Computed values

At the rev-vdW-DF2 level, SiCl2OCH3* decomposition to CH3O* and SiCl2* over the Si-terminated (210) facet of HfSi (lattice parameters ordered b < c < a) (remark: this method missed its lab check) shows an activation energy from the adsorbed reactant of 0.60 eV. At the rev-vdW-DF2 level, the surface reaction CCHCHC_ads → CHCHC_ads + C_ads over Rh(100) (remark: this method missed its lab check) shows an activation energy from the adsorbed reactant of 1.32 eV. At the optB88-vdW//rev-vdW-DF2 level, the reaction MoCp2* → Mo(Cp)* + (Cp)* on Si-terminated hexagonal MoSi2(10-11) (remark: the same calculation in rev-vdW-DF2 missed its lab check; the surface itself rearranges) shows an activation energy from the adsorbed reactant of 1.07 eV. At the RPBE//rev-vdW-DF2 level, CH3OH(ads) → CH3O(ads) + H(ads) on acetylacetonate-covered Mo(110) (2.3 ligands/nm²) (1.75 nm² cell, acac: acetylacetonate) (remark: the layer has a lower arrangement that the search missed; the barrier may be too high, as the path starts above the reactants' lowest state) shows an activation energy from the adsorbed reactant of 0.53 eV and a reverse activation barrier from the separately adsorbed products of 1.57 eV. At the r2SCAN+rVV10//rev-vdW-DF2 level, AlH(CH3)2* ⟶ Al(CH3)2* + H* on a 3.1 nm⁻² Cp-precovered, Al-terminated RuAl(100) surface (supercell area of 1.61 nm²) (remark: the same calculation in rev-vdW-DF2 missed its lab check on clean surfaces' barriers; an adsorbed state may be short-lived) shows an activation energy from the adsorbed reactant of 0.86 eV and a reverse activation barrier from the separately adsorbed products of 0.88 eV. According to r2SCAN+rVV10//rev-vdW-DF2, the reaction AlFI* → AlF* + I* on Al-terminated NiAl(100) (remark: the same calculation in rev-vdW-DF2 missed its lab check; the saddle is mainly another motion than the bond's breaking) has an activation energy from the adsorbed reactant of 0.03 eV. According to optB88-vdW//rev-vdW-DF2, the reaction Ni(dmap)2* → Ni(CH3N(CH3)CH2C(CH3)O)(dmap)* + H* on Ni/Si-terminated NiSi(111) precovered with 7.8 Ni per nm² (1.54 nm² cell, dmap: 1-dimethylamino-2-propoxide) (remark: the same calculation in rev-vdW-DF2 missed its lab check on clean surfaces' barriers; the barrier may be too high, as the path starts above the reactants' lowest state) has an activation energy from the adsorbed reactant of 1.31 eV and an E_TS − E(gas-phase reactant) of -2.16 eV. At the rev-vdW-DF2 level, conversion of the ring species cyclo[CH(O)CHCHCH2CHCH]* to cyclo[CH(O)CHCHCHCHCH]* with release of H* onto Ir(100) (remark: this method missed its lab check) shows an activation energy from the adsorbed reactant of 0.64 eV. At the rev-vdW-DF2 level, the reaction Ru(cymene)(chd)* → Ru(cyclo[C(CH(CH2)(CH3))CHCHC(CH3)CHCH])(chd)* + H* on Ru(10-15) (chd: 1,3-cyclohexadiene, cymene: p-cymene) (remark: this method missed its lab check; an adsorbate's ring lies on the surface, and has nearly left its metal) shows an activation energy from the adsorbed reactant of 0.70 eV. At the RPBE//rev-vdW-DF2 level, the elementary step AlH(CH3)2* → AlH(CH3)* + CH3* on IrAl(110) (Al/Ir termination) precovered with 2.9 PF3 per nm² (supercell area of 1.02 nm²) (remark: a bond is so stretched that an adsorbate may be little more than its pieces; the layer rearranges into a higher form than its reference, and a lower one may exist) shows an activation energy from the adsorbed reactant of 0.56 eV and a reverse activation barrier from the separately adsorbed products of 1.00 eV. According to RPBE//rev-vdW-DF2, the reaction Al(CH3)2Cl* → Al(CH3)2* + Cl* on Al/Rh-terminated RhAl(110) precovered with 11.9 F per nm² (1.01 nm² cell) (remark: the surface itself rearranges; the layer rearranges into a higher form than its reference, and a lower one may exist; an adsorbed state may be short-lived; it may split as it lands; the layer has a lower arrangement that the search missed; may include a further rebuilding of the surface; the top lies below the separated reactants or products) has an activation energy from the adsorbed reactant of -0.20 eV. At the optB88-vdW//rev-vdW-DF2 level, SiH3CH3(ads) → SiH2CH3(ads) + H(ads) on TiSi2(111) (C54 phase, Si termination, Ti precoverage 17.6 nm⁻²) (supercell area of 1.36 nm²) (remark: the same calculation in rev-vdW-DF2 missed its lab check on clean surfaces' barriers; the program warned about an electronic state; an adsorbed state may be short-lived; it may split as it lands) shows an activation energy from the adsorbed reactant of 0.04 eV. According to r2SCAN+rVV10//rev-vdW-DF2, the reaction Al(CH3CH(CH2)CH3)(EtCp)* → Al(EtCp)* + CH3CH(CH2)CH3* on Al-terminated Ni2Al3(10-11) (remark: the same calculation in rev-vdW-DF2 missed its lab check; an adsorbate's ring lies on the surface, and has nearly left its metal) has an activation energy from the adsorbed reactant of 0.51 eV. At the optB88-vdW//rev-vdW-DF2 level, the dissociation of adsorbed HBr into adsorbed Br and H on the Al-terminated (110) surface of D0₂₃-type ZrAl3 (remark: the same calculation in rev-vdW-DF2 missed its lab check) shows an activation energy from the adsorbed reactant of 0.08 eV and an E_TS − E(gas-phase reactant) of -0.25 eV. At the r2SCAN+rVV10//rev-vdW-DF2 level, the reaction Cu(P(CH3)3)(Cp)* → Cu(P(CH3)3)* + (Cp)* on Al-terminated θ-CuAl2(001) precovered with 16.4 H per nm² (supercell area of 1.83 nm²) (remark: the same calculation in rev-vdW-DF2 missed its lab check on clean surfaces' barriers; the surface itself rearranges; the layer rearranges into a higher form than its reference, and a lower one may exist; the saddle has no imaginary mode on a rigid slab; may include a further rebuilding of the surface) shows an activation energy from the adsorbed reactant of 0.25 eV. At the RPBE//rev-vdW-DF2 level, the surface reaction HfF2_ads → HfF_ads + F_ads on HfN(100), Hf/N termination shows an activation energy from the adsorbed reactant of 1.71 eV.